Simulation summary

Mn8 Si1 V7 [R$\bar{3}$m, No. 166] by r2SCAN => shear modulus 85 GPa, Young's modulus 199 GPa
Cu5 Zr3 [C2, No. 5], ISPIN = 1 by r2SCAN => density 7.71 g/cm³, cohesive energy 4.65 eV/atom, states at Fermi level 0.734 per eV per atom